DFT (r2SCAN) gives Au3InSn3 (R-3) a density of states within about 0.4 eV of the Fermi level of 0.402 states/eV per atom.

DFT (r2SCAN) gives V3Se4 (P-1) a density of states within about 0.4 eV of the Fermi level of 0.472 states/eV per atom and a largest spin moment on one atom of 1.986 μB.

hybrid DFT (HSE06) gives Sc8BiSbTe6 (Fmm2, orthorhombic) (uniaxial strain ε = -1% along [010]) a density of states within about 0.4 eV of the Fermi level of 0.427 states/eV per atom.

N12 predicts that Au5Co (Cmmm, orthorhombic) (ISPIN = 1) has a density of states within about 0.4 eV of the Fermi level of 1.310 states/eV per atom.

r²SCAN+SOC predicts that HfZr3Pt4Pd8 (I4/mmm) has a density of states within about 0.4 eV of the Fermi level of 0.437 states/eV per atom.

DFT (PBEsol) gives SnCd3Se4 (Cmmm, orthorhombic) a density of states within about 0.4 eV of the Fermi level of 0.154 states/eV per atom and an energy relative to the I4/mmm order of -1.367 meV/atom.

HISS predicts that MnRu4Pb3 (I4/mmm, tetragonal) (biaxially strained by -0.8% in the (001) plane) has a density of states within about 0.4 eV of the Fermi level of 0.302 states/eV per atom and a largest spin moment on one atom of 4.449 μB.

vdW-DF predicts that C3Te2 (Cmce, orthorhombic) (pressurized to 4 GPa) has a density of states within about 0.4 eV of the Fermi level of 0.421 states/eV per atom.

DFT (PBEsol) predicts that Pt2Ni3TiAl6 (Amm2) (+1.5% uniaxial strain along [100]) (remark: doubtful: the average over energy may be far from the value at the Fermi level itself, and can even change the other way) has a density of states within about 0.4 eV of the Fermi level of 0.473 states/eV per atom.

HSE06+D3(BJ) gives Ta2WZrSe8 (P-6m2, hexagonal) a density of states within about 0.4 eV of the Fermi level of 0.293 states/eV per atom.

hybrid DFT (HSE06) predicts that LaYRh2In4 (C2/m, monoclinic) has a density of states within about 0.4 eV of the Fermi level of 0.386 states/eV per atom.

DFT (LDA) gives Pb3Si5C6Ge2 (P3m1, trigonal) a density of states within about 0.4 eV of the Fermi level of 0.236 states/eV per atom.

DFT (PBEsol) gives nine-layer rhombohedral BaRuO3 (uniaxial strain ε = +0.75% along [1-100]) a density of states within about 0.4 eV of the Fermi level of 0.593 states/eV per atom, an energy relative to the unstrained cell of 0.296 meV/atom and a uniaxial stress, positive in tension of 1.072 GPa.

DFT (PBEsol) gives CoPd2Ni3GeSi5 (Pmm2, orthorhombic) a density of states within about 0.4 eV of the Fermi level of 0.322 states/eV per atom.

DFT (LDA) predicts that Ga3B4N4P3 (R3m, rhombohedral) has a density of states within about 0.4 eV of the Fermi level of 0.094 states/eV per atom.

DFT (PBEsol) predicts that In5AlP2As4 (P4mm) (-1% uniaxial strain along [110]) has a density of states within about 0.4 eV of the Fermi level of 0.449 states/eV per atom, an energy relative to the unstrained cell of 0.940 meV/atom and a uniaxial stress, positive in tension of -1.423 GPa.

HSE12 gives Ge7SiC4 (P3m1, trigonal) a density of states within about 0.4 eV of the Fermi level of 0.119 states/eV per atom.

rev-vdW-DF2 predicts that Sr4Pd8Bi3Sb (Fmm2, orthorhombic) has a density of states within about 0.4 eV of the Fermi level of 0.484 states/eV per atom.

SOGGA predicts that MnFe4Co15 (P4/mmm) has a density of states within about 0.4 eV of the Fermi level of 1.281 states/eV per atom, a spin polarisation near the Fermi level of -41.93 % and a largest spin moment on one atom of 2.758 μB.

PBEsol+SOC gives Fe2AgGa3 (P4/mmm, tetragonal) (↑↓↑↓ spin stacking of (110) planes) a density of states within about 0.4 eV of the Fermi level of 0.776 states/eV per atom, a largest spin moment on one atom of 0.965 μB, a largest orbital moment on one atom, in size of 0.042 μB and an energy relative to the ferromagnetic start of -5.94 meV per Fe atom.

rev-vdW-DF2 predicts that YNi4Si6 (I-42m, tetragonal) (keeping the YRu4Si6 lattice) has a density of states within about 0.4 eV of the Fermi level of 0.476 states/eV per atom.

DFT (r2SCAN) gives ZrMoSi4C6 (Pmm2, orthorhombic) a density of states within about 0.4 eV of the Fermi level of 0.172 states/eV per atom.

DFT (PBEsol) gives Cu7Co (I4/mmm, tetragonal) a density of states within about 0.4 eV of the Fermi level of 0.683 states/eV per atom and a largest spin moment on one atom of 1.180 μB.

r²SCAN+rVV10 predicts that Ta6MoW4Co (Imm2, orthorhombic) has a density of states within about 0.4 eV of the Fermi level of 0.598 states/eV per atom.

BEEF-vdW gives Sr3Rh7Cu2 (R-3m, rhombohedral) (pressurized to 10 GPa) a density of states within about 0.4 eV of the Fermi level of 1.062 states/eV per atom.

DFT (PBEsol) predicts that IrCo3Ni (Imm2, orthorhombic) (biaxially strained by +2% in the (010) plane) has a density of states within about 0.4 eV of the Fermi level of 1.339 states/eV per atom, a largest spin moment on one atom of 1.636 μB, an energy relative to the unstrained cell of 9.188 meV/atom and a mean in-plane stress, positive in tension of 6.317 GPa.

hybrid DFT (HSE06) predicts that InSb (Cmcm, orthorhombic) (shear strain of +3% between the [010] and [100] directions) has a density of states within about 0.4 eV of the Fermi level of 0.329 states/eV per atom.

DFT (LDA) predicts that Au2SnBi (P3m1, trigonal) has a density of states within about 0.4 eV of the Fermi level of 0.409 states/eV per atom.

AM05 predicts that FeP3O7 (C2221, orthorhombic) (remark: not the ground state; doubtful) has a density of states within about 0.4 eV of the Fermi level of 0.394 states/eV per atom.

OFR2 predicts that VSiC2 (P3m1, trigonal) (uniaxial strain ε = +0.5% along [11-20]) has a density of states within about 0.4 eV of the Fermi level of 0.370 states/eV per atom.

DFT (PBEsol) gives Cu2ZnGeSTe3 (Cm, monoclinic) a density of states within about 0.4 eV of the Fermi level of 0.146 states/eV per atom.

DFT (PBEsol) predicts that CoAl6 (R-3m, rhombohedral) (ISPIN = 1) has a density of states within about 0.4 eV of the Fermi level of 0.510 states/eV per atom and an energy relative to the ferromagnetic start of 14.53 meV per Co atom.